Simulation summary

| crystal | system | method | remark | result |
|---|---|---|---|---|
| 4H-SiC (space group P6₃mc) in which Tl replaces 6.25% of the Si atoms (3.0×10²¹ cm⁻³) | periodic array of neutral dopants, site beside 4 C (hexagonal), at the undoped r2SCAN lattice, site symmetry 3m, no spin-orbit coupling | r2SCAN | not checked against measurements; another form is close in energy, and other methods may prefer it; its carriers are neither clearly free nor bound; the valence band edge is ill-defined | calculated mean in-gap impurity-band position ⟨EIB⟩ − E_VBM (minority spin) 0.52 eV; calculated offset from the valence band maximum to the lower edge of the minority-spin in-gap dopant band -0.13 eV; calculated minority-spin in-gap impurity band maximum above the valence band edge 0.90 eV; filling fraction of the minority-spin dopant-induced band in the bandgap 39 %; Tl contribution to the minority-spin impurity band in the band gap 22 %; degree of localisation of the minority-spin in-gap impurity band on the atoms neighbouring Tl 54 % |
| HfS2 (P-3m1) with P on 2.08% of the S sites (6.2×10²⁰ cm⁻³) | bulk layered crystal, periodic array of neutral dopants, at the undoped r2SCAN+rVV10 lattice, no spin-orbit coupling | TASK on r²SCAN+rVV10 geometries | not checked against measurements; the valence band edge is ill-defined | calculated mean in-gap impurity-band position ⟨EIB⟩ − E_VBM (minority spin) 0.62 eV; calculated offset from the valence band maximum to the lower edge of the minority-spin in-gap dopant band 0.57 eV; calculated minority-spin in-gap impurity band maximum above the valence band edge 0.67 eV; filling fraction of the minority-spin dopant-induced band in the bandgap 0.0 %; P contribution to the minority-spin impurity band in the band gap 37 %; degree of localisation of the minority-spin in-gap impurity band on the atoms neighbouring P 20 % |
| R3m InGaZnO4 with 11.1% of the Ga atoms replaced by Te (1.4×10²¹ cm⁻³) | crystal with Ga and Zn in separate layers, periodic array of neutral dopants, at the undoped r2SCAN lattice, site symmetry m, no spin-orbit coupling | HSE06 on r²SCAN geometries | not checked against measurements; another form is close in energy, and other methods may prefer it | calculated mean in-gap impurity-band position ⟨EIB⟩ − E_VBM (minority spin) 0.97 eV; calculated offset from the valence band maximum to the lower edge of the minority-spin in-gap dopant band 0.70 eV; calculated minority-spin in-gap impurity band maximum above the valence band edge 1.04 eV; filling fraction of the minority-spin dopant-induced band in the bandgap 100 %; Te contribution to the minority-spin impurity band in the band gap 25 %; degree of localisation of the minority-spin in-gap impurity band on the atoms neighbouring Te 55 % |
| N-doped SiGe (F-43m, 2.2×10²⁰ cm⁻³, 0.926% of Ge sites substituted) | ordered alloy, periodic array of neutral dopants, at the undoped r2SCAN lattice, site symmetry 3m, no spin-orbit coupling | r2SCAN | not checked against measurements | calculated mean in-gap impurity-band position ⟨EIB⟩ − E_VBM (minority spin) 0.70 eV; calculated offset from the valence band maximum to the lower edge of the minority-spin in-gap dopant band 0.55 eV; calculated minority-spin in-gap impurity band maximum above the valence band edge 0.74 eV; filling fraction of the minority-spin dopant-induced band in the bandgap 0.0 %; N contribution to the minority-spin impurity band in the band gap 9 %; degree of localisation of the minority-spin in-gap impurity band on the atoms neighbouring N 29 % |
| R3m InGaZnO4 with 11.1% of the Ga atoms replaced by Pb (1.4×10²¹ cm⁻³) | crystal with Ga and Zn in separate layers, periodic array of neutral dopants, at the undoped r2SCAN lattice, no spin-orbit coupling | TASK on r²SCAN geometries | not checked against measurements | calculated mean in-gap impurity-band position ⟨EIB⟩ − E_VBM (minority spin) 2.24 eV; calculated offset from the valence band maximum to the lower edge of the minority-spin in-gap dopant band 1.81 eV; calculated minority-spin in-gap impurity band maximum above the valence band edge 2.35 eV; filling fraction of the minority-spin dopant-induced band in the bandgap 0.0 %; Pb contribution to the minority-spin impurity band in the band gap 35 %; degree of localisation of the minority-spin in-gap impurity band on the atoms neighbouring Pb 47 % |
| cubic BN (F-43m) doped with Ge on 6.25% of the N sites (5.3×10²¹ cm⁻³) | periodic array of neutral dopants, at the undoped r2SCAN lattice, site symmetry -43m, no spin-orbit coupling | LAK on r²SCAN geometries | not checked against measurements; another form is close in energy, and other methods may prefer it; its carriers are neither clearly free nor bound; the valence band edge is ill-defined | calculated mean in-gap impurity-band position ⟨EIB⟩ − E_VBM (minority spin) 1.98 eV; calculated offset from the valence band maximum to the lower edge of the minority-spin in-gap dopant band 1.58 eV; calculated minority-spin in-gap impurity band maximum above the valence band edge 2.53 eV; filling fraction of the minority-spin dopant-induced band in the bandgap 67 %; Ge contribution to the minority-spin impurity band in the band gap 35 %; degree of localisation of the minority-spin in-gap impurity band on the atoms neighbouring Ge 30 % |
| Mg-doped SiGe (F-43m, 7.3×10²⁰ cm⁻³, 3.12% of Ge sites substituted) | ordered alloy, periodic array of neutral dopants, at the undoped r2SCAN lattice, no spin-orbit coupling | HSE06 on r²SCAN geometries | not checked against measurements; its carriers are neither clearly free nor bound; the valence band edge is ill-defined | calculated mean in-gap impurity-band position ⟨EIB⟩ − E_VBM (minority spin) 0.38 eV; calculated offset from the valence band maximum to the lower edge of the minority-spin in-gap dopant band 0.23 eV; calculated minority-spin in-gap impurity band maximum above the valence band edge 0.56 eV; filling fraction of the minority-spin dopant-induced band in the bandgap 0.0 %; Mg contribution to the minority-spin impurity band in the band gap 5 %; degree of localisation of the minority-spin in-gap impurity band on the atoms neighbouring Mg 30 % |